First-principles data

When the substitutional-interstitial Cu-O pair (Cu on the Ru site) in RuAl in #221 (isostructural with CsCl, 108 atomic sites per supercell) is calculated with RPBE on rescaled r2SCAN geometries (remark: not checked against measurements; the interaction reaches far, so further shells and periodic images may matter), the binding energy (of the most stable configuration found, positive if they attract) is 0.135 eV.
When the substitutional-interstitial Rh-H pair (Rh on the Cu site) in Cu in #225 (cell with 108 lattice sites, defect–defect distance 1.73 Å, 4 bridging host atoms, H 5-fold coordinated to Cu) is calculated with RPBE on rescaled r2SCAN geometries (remark: not checked against measurements), the binding energy (positive if they attract) is 0.251 eV.
We ran DFT-r2SCAN on the H-S pair (interstitial H and S on Mo's site) in Mo in Im-3m (108-site supercell) (remark: not checked against measurements) and found that its binding energy (of the most stable configuration found, positive if they attract) is 0.461 eV.
When the As-As pair (As on Si's site) in NiSi in Pnma (MnP type structure, 96-site supercell, 3.19 Å apart, on lattice sites 3.16 Å apart, sharing 2 host neighbours) is calculated with RPBE on rescaled r2SCAN geometries (remark: not checked against measurements), the binding energy (positive if they attract) is 0.027 eV.
When the substitutional-interstitial Mn-C pair (Mn on the Cu site) in CuAl₂ in #140 (θ phase, supercell of 96 sites, pair separation 3.99 Å, 1 common host neighbour, C coordinated by 4 Al) is calculated with PBEsol on rescaled r2SCAN geometries (remark: not checked against measurements; the functionals find different magnetic states; may not be converged with the k-mesh), the binding energy (positive if they attract) is 0.027 eV.
When Ta adatom on free-standing single-layer 1H-MoS₂ containing three empty S columns about one ring is calculated with HSE06+rVV10 on r2SCAN+rVV10 geometries (remark: the same calculation in r2SCAN+rVV10 missed its lab check; at its deepest site the atom has taken the place of one Mo, which it pushed off), the binding energy (at its deepest site, against the free atom, positive if bound) is 8.25 eV and the energy relative to an adatom on the pristine sheet (at its deepest site) is -5.33 eV.
When the Ti–Ti solute pair (both atoms on Co lattice sites) in Co in #225 (108-site cell, d = 4.29 Å (sites 4.30 Å apart), 2 host neighbours in common, FM-aligned moments) is calculated with DFT-r2SCAN (remark: this method missed its lab check on indium's pairs in Cu and Ag; r2SCAN overstates cobalt's moment), the binding energy (positive if they attract) is -0.022 eV.
We ran PBEsol on rescaled r2SCAN geometries on the substitutional-interstitial Ti-B pair (Ti on the Ru site) in Ru in #194 (cell with 96 lattice sites, defect–defect distance 3.31 Å, 3 bridging host atoms, B 6-fold coordinated to Ru) (remark: not checked against measurements) and found that its binding energy (positive if they attract) is 0.133 eV.
We ran rev-vdW-DF2 on r2SCAN+rVV10 geometries on single Cd atom on unsupported 1H-phase MoTe₂ monolayer with one Mo atom removed (remark: the same calculation in r2SCAN+rVV10 missed its lab check) and found that its binding energy (at its deepest site, against the free atom, positive if bound) is 1.08 eV, its energy relative to the free atom (at the transition state for passing through) is 0.04 eV, its energy relative to an adatom on the pristine sheet (at its deepest site) is -0.91 eV and its energy relative to an adatom on the pristine sheet (at the transition state for passing through) is 0.21 eV.
When individual Bi atom on a free-standing 1H-MoSe₂ monolayer in which O occupies one Se site of the upper Se plane is calculated with r2SCAN+rVV10 (remark: this method missed its lab check), the binding energy (at its deepest site, against the free atom, positive if bound) is 0.51 eV, the energy relative to the free atom (at the transition state for passing through) is 4.87 eV, the energy relative to bulk Bi (at its deepest site) is 2.04 eV, the energy relative to bulk Bi (at the transition state for passing through) is 7.42 eV, the energy relative to an adatom on the pristine sheet (at its deepest site) is -0.18 eV and the energy relative to an adatom on the pristine sheet (at the transition state for passing through) is 5.20 eV.
When one Zr atom on a perfect, vacancy-free 1T-PtS₂ ML sheet (freestanding) is calculated with r2SCAN+rVV10 (remark: this method missed its lab check; at its deepest site the atom has taken the place of one Pt, which it pushed off), the binding energy (at its deepest site, against the free atom, positive if bound) is 7.69 eV and the energy relative to bulk Zr (at its deepest site) is -1.73 eV.
When one scandium atom on an unsupported 1H-WSe₂ monolayer with two neighbouring columns of selenium removed is calculated with r2SCAN+rVV10 (remark: this method missed its lab check), the binding energy (at its deepest site, against the free atom, positive if bound) is 5.39 eV, the energy relative to the free atom (at the transition state for passing through) is -4.28 eV, the energy relative to bulk Sc (at its deepest site) is -1.19 eV, the energy relative to bulk Sc (at the transition state for passing through) is -0.08 eV, the energy relative to an adatom on the pristine sheet (at its deepest site) is -3.81 eV and the energy relative to an adatom on the pristine sheet (at the transition state for passing through) is -2.70 eV.
We ran HSE06+rVV10 on r2SCAN+rVV10 geometries on one rhenium atom on an unsupported InSe monolayer with one selenium vacancy on the upper side (remark: the same calculation in r2SCAN+rVV10 missed its lab check) and found that its binding energy (at its deepest site, against the free atom, positive if bound) is 5.58 eV, its energy relative to the free atom (at the transition state for passing through) is -1.74 eV, its energy relative to an adatom on the pristine sheet (at its deepest site) is -5.08 eV and its energy relative to an adatom on the pristine sheet (at the transition state for passing through) is -1.24 eV.
When Cd/h-BN free-standing monolayer with a pentagon-heptagon grain boundary, tilt angle 21.8°, homoelemental N-N bonds (one Cd atom) is calculated with RPBE on r2SCAN+rVV10 geometries (remark: the same calculation in r2SCAN+rVV10 missed its lab check), the binding energy (at its deepest site, against the free atom, positive if bound) is -0.13 eV, the energy relative to the free atom (at the transition state for passing through) is 5.45 eV, the energy relative to an adatom on the pristine sheet (at its deepest site) is 0.01 eV and the energy relative to an adatom on the pristine sheet (at the transition state for passing through) is 5.33 eV.
We ran r2SCAN+rVV10 on lone calcium atom on a free-standing one-layer 1H-WSe₂ membrane with one missing Se atom in the top face (remark: this method missed its lab check) and found that its binding energy (at its deepest site, against the free atom, positive if bound) is 3.50 eV, its energy relative to the free atom (at the transition state for passing through) is 2.69 eV, its energy relative to bulk Ca (at its deepest site) is -1.26 eV, its energy relative to bulk Ca (at the transition state for passing through) is 4.93 eV, its energy relative to an adatom on the pristine sheet (at its deepest site) is -2.53 eV and its energy relative to an adatom on the pristine sheet (at the transition state for passing through) is 3.66 eV.
When the C-F pair (interstitial C and F off-centre on a vacant Rh site) in Rh in Fm-3m (108-site supercell, 4.62 Å apart, sharing no host neighbours, C beside 6 Rh, F beside 3 Rh) is calculated with DFT-r2SCAN (remark: not checked against measurements; may include binding to the vacancy beside F), the binding energy (positive if they attract) is 0.053 eV.
We ran RPBE-D3(0) on r2SCAN+rVV10 geometries on S/graphene (one S atom, pristine free-standing sheet) (remark: barely checked against measurements) and found that its binding energy (at its deepest site, against the free atom, positive if bound) is 0.61 eV.
When one V atom on free-standing monolayer 1H-MoSe2 with a vacancy of one Mo and three of its Se neighbours (cut from the upper face) is calculated with RPBE on r2SCAN+rVV10 geometries (remark: the same calculation in r2SCAN+rVV10 missed its lab check), the binding energy (at its deepest site, against the free atom, positive if bound) is 5.64 eV, the energy relative to the free atom (at the transition state for passing through) is -4.84 eV, the energy relative to an adatom on the pristine sheet (at its deepest site) is -4.08 eV and the energy relative to an adatom on the pristine sheet (at the transition state for passing through) is -3.28 eV.
When the Ta-O pair (Ta on Nb's site and interstitial O) in Nb in Im-3m (108-site supercell, 2.24 Å apart, sharing 4 host neighbours, O beside 5 Nb) is calculated with PBEsol on rescaled r2SCAN geometries (remark: not checked against measurements), the binding energy (positive if they attract) is -0.063 eV.
We ran RPBE-D3(0) on r2SCAN+rVV10 geometries on one Br atom on free-standing graphene with a six-atom hole (one ring) (remark: barely checked against measurements; a lower site may be missing) and found that its binding energy (at its deepest site, against the free atom, positive if bound) is 4.36 eV, its energy relative to ½ Br2 (at its deepest site) is -3.25 eV and its energy relative to an adatom on the pristine sheet (at its deepest site) is -3.56 eV.
When individual Cs atom on a free-standing 1H-TaS₂ monolayer in which O occupies one S site of the upper S plane is calculated with r2SCAN+rVV10 on rev-vdW-DF2 geometries (remark: this method missed its lab check; noisy, as this method makes the sheet falsely magnetic), the binding energy (at its deepest site, against the free atom, positive if bound) is 4.17 eV, the energy relative to the free atom (at the transition state for passing through) is 5.09 eV, the energy relative to an adatom on the pristine sheet (at its deepest site) is -0.46 eV and the energy relative to an adatom on the pristine sheet (at the transition state for passing through) is 8.80 eV.
When free-standing defect-free h-BN monolayer with one Ta adatom, at 2% biaxial tensile strain is calculated with HSE06+rVV10 on r2SCAN+rVV10 geometries (remark: the same calculation in r2SCAN+rVV10 missed its lab check), the binding energy (at its deepest site, against the free atom, positive if bound) is 0.82 eV and the energy relative to the free atom (at the transition state for passing through) is 2.99 eV.
We ran RPBE on r2SCAN+rVV10 geometries on one Nb atom on suspended single-layer 1T-HfS₂ with a closest-spaced pair of V_S, one per face (remark: the same calculation in r2SCAN+rVV10 missed its lab check) and found that its binding energy (at its deepest site, against the free atom, positive if bound) is 4.88 eV, its energy relative to the free atom (at the transition state for passing through) is -2.77 eV, its energy relative to an adatom on the pristine sheet (at its deepest site) is -0.55 eV and its energy relative to an adatom on the pristine sheet (at the transition state for passing through) is 1.56 eV.
When the Cu-O pair (Cu on Ni's site and O off-centre on a vacant Ni site) in NiAl in Pm-3m (CsCl type structure, 108-site supercell, 3.12 Å apart, on lattice sites 2.86 Å apart, sharing 2 host neighbours, O beside 4 Al and 1 Ni) is calculated with RPBE on rescaled r2SCAN geometries (remark: not checked against measurements; may include binding to the vacancy beside O), the binding energy (positive if they attract) is -0.067 eV.